Computed values

Crystal, Space group, System, Functional, εs, observed
BiTeF, "P6₃mc, no. 186", "+2% biaxial strain in the (0001) plane, other dimensions held", r2SCAN meta-GGA, 67.6, -
YAP (YAlO₃), -, "+2.4% uniaxial strain along [100], other dimensions held", r²SCAN+D3(BJ), 17.0, "unstrained YAlO3 (orthorhombic, Pnma): static permittivity 16 (at 1 MHz)"
Na2YInI6, R3, -, DFT (PBEsol), 10.1, -
Na₃AuTe₂, "R3̄c, no. 167", -, DFT (PBEsol), 10.0, -